Simulation summary

Q: What does r2SCAN give for rhombohedral MoW3Cr9 (space group R3m)?
A: The D(E) averaged from about 0.4 eV below to about 0.4 eV above E_F is 1.050 states/eV per atom and the W4Cr9–Mo4Cr9 mixing energy (R-3m endmembers as reference) is -1.457 meV per atom.

Task: estimate the r2SCAN result for orthorhombic HfFe5B2 (space group Immm).
Answer: D(E) averaged from about 0.4 eV below to about 0.4 eV above E_F 0.381 states/eV per atom, spin polarisation in the vicinity of the Fermi level -3.42 % and largest atomic spin magnetic moment 2.439 Bohr magnetons